| Compound | Symmetry | Functional | Remark | Result |
|---|---|---|---|---|
| C3H7NO2 | P212121 | r²SCAN+rVV10 shifted to the HSE06 gap | - | refractive index at long wavelengths 1.56; electronic permittivity 2.44; refractive index at 589 nm 1.57; birefringence at long wavelengths 0.113; birefringence at 589 nm 0.121; Abbe number 66 |
| SrZrV2O8 | C2/m, No. 12 | r²SCAN | - | elastic constant (C46) -7.1 GPa |
| LaTiO3Br | C2/m, No. 12 | r²SCAN | - | electron density of states mass 12 m_e; effective density of conduction states at 300 K 1.1e+21 per cm³; distance to the next conduction band 0.19 eV; hole mass 2.3 m_e; hole density of states mass 5.6 m_e; effective density of valence states at 300 K 3.4e+20 per cm³ |
| CaIn2ZrO6 | R3, No. 146 | HSE | - | calculated band gap 4.27 eV |
| Fe4GaAl3 | Pmmm, No. 47 | r²SCAN | - | electrons per atom (filled shells, Fe 3d) 6.8; band centre from the Fermi level (filled shells, Fe 3d) -2.83 eV; electrons per atom (filled shells, Ga 4s) 1.1; band centre from the Fermi level (filled shells, Ga 4s) -7.90 eV; electrons per atom (filled shells, Ga 4p) 2.6; band centre from the Fermi level (filled shells, Ga 4p) -4.37 eV |
| calcite-type vanadium borate | R-3c, No. 167 | r²SCAN+U | - | elastic constant (C11) 394 GPa; elastic constant (C12) 175 GPa; elastic constant (C13) 125 GPa; elastic constant (C33) 259 GPa; elastic constant (C44) 88.5 GPa; elastic constant (C14) 17.5 GPa |
| YSc2Cu3 | P4/mmm, No. 123 | r²SCAN | metallic, and in good metals electrons carry most of the heat | bulk over shear modulus 2.17; longitudinal sound speed 5.02 km/s; transverse sound speed 2.68 km/s; mean sound speed 3.00 km/s; Debye temperature 340 K; minimum lattice thermal conductivity 0.84 W/(m K) |
| Ti6Mo5Ni | Cmmm, No. 65 | r²SCAN | - | states at the Fermi level per eV per atom of its element (Ti 3d) 0.86; states at the Fermi level per eV per atom of its element (Mo 4d) 1.04; states at the Fermi level per eV per atom of its element (Ni 3d) 0.25 |